{"formula": "VSiF6", "sg": "R-3", "xc": "r²SCAN+U", "heat of formation [eV/atom]": -3.29}
{"formula": "Na2UO2(BO3)", "sg": "Cmcm", "xc": "r²SCAN+U", "heat of formation [eV/atom]": -2.85}
{"formula": "W3Se2S4", "sg": "P-6m2", "xc": "r²SCAN+rVV10", "heat of formation [eV/atom]": -0.80}
{"formula": "CsCl-type LaIn", "xc": "r2SCAN", "heat of formation [eV/atom]": -0.64}
{"formula": "Ag2Cr3SbS8", "sg": "R-3m", "xc": "r2SCAN", "heat of formation [eV/atom]": -0.70}
{"formula": "BiInO4", "sg": "P2/c", "xc": "r2SCAN", "heat of formation [eV/atom]": -1.30}
{"formula": "CoCu2Al7", "sg": "P4/mnc", "xc": "r2SCAN", "heat of formation [eV/atom]": -0.26}
{"formula": "LiFeMoO4Cl", "sg": "P21/m", "xc": "r²SCAN+U", "heat of formation [eV/atom]": -1.91}
{"formula": "AlPSe4", "sg": "P-42c", "xc": "r²SCAN+rVV10", "heat of formation [eV/atom]": -0.47}
{"formula": "CaVOSe2", "sg": "C2/m", "xc": "r2SCAN", "heat of formation [eV/atom]": -1.89}
{"formula": "1111-type CaFeAsF", "xc": "r2SCAN", "heat of formation [eV/atom]": -2.01}
{"formula": "Ag2CdO4", "sg": "I41/a", "xc": "r2SCAN", "heat of formation [eV/atom]": -0.47}
{"formula": "BiSbS3", "sg": "Pnma", "xc": "r²SCAN+rVV10", "heat of formation [eV/atom]": -0.36}
{"formula": "Ba2GaAlTe5", "sg": "Cmc21", "xc": "r²SCAN+rVV10", "heat of formation [eV/atom]": -1.17}
{"formula": "CrSiF6", "sg": "P-1", "xc": "r²SCAN+U", "heat of formation [eV/atom]": -3.16}
{"formula": "CuMnCr4Se8", "sg": "F-43m", "xc": "r2SCAN", "heat of formation [eV/atom]": -0.80}